Calculated properties

HISS run on Ga dangling bond (backed by three As) with added OH near the interface of Al2O3 on In0.5Ga0.5As(110), 1.1 Å from interface 1 into the In0.5Ga0.5As, whose upper (110) face abuts Al2O3 (remark: one site in one model; the site was built around H, so may be tight; a lower structure may be missing; the passivant also bonds to other atoms; not checked against measurements) finished: binding energy (positive if bound) relative to a free OH radical (charge 0 before and after) = 4.70 eV, binding energy (positive if bound) relative to a free OH radical (Fermi level at the VBM of In0.5Ga0.5As) = 3.53 eV, binding energy (positive if bound) relative to a free OH radical (Fermi level at mid-gap of In0.5Ga0.5As) = 3.95 eV, binding energy (positive if bound) relative to a free OH radical (Fermi level at the CBM of In0.5Ga0.5As) = 4.36 eV
DFT-HSE06 run on As dangling bond (backed by two Ga and one As) with added OH near the interface of Al2O3 on As-terminated GaAs(001), depth 1.2 Å in GaAs from interface 2, between its lower As-terminated (001) face and Al2O3 (remark: one site in one model; the site was built around H, so may be tight; a lower structure may be missing; the passivant doesn't stay bonded at the defect; the defect moves or rebonds away from this site; its depth differs with its charge; not checked against measurements) finished: binding energy (positive if bound) relative to a free OH radical (Fermi level at mid-gap of GaAs) = 3.81 eV, binding energy (positive if bound) relative to a free OH radical (Fermi level at the CBM of GaAs) = 4.43 eV
DFT-HSE06 run on Ge dangling bond (backed by two Ge and one Si) with added OH near the interface of SiO2 on relaxed Si0.25Ge0.75(001), 0.5 Å from interface 2 on the Si0.25Ge0.75 side (remark: one site in one model; the site was built around H, so may be tight; a lower structure may be missing; the passivant doesn't stay bonded at the defect; the defect moves or rebonds away from this site; its rebonding leaves an atom further out short of a bond; its depth differs with its charge; not checked against measurements) finished: binding energy (positive if bound) relative to a free OH radical (charge -1 before and after) = 2.34 eV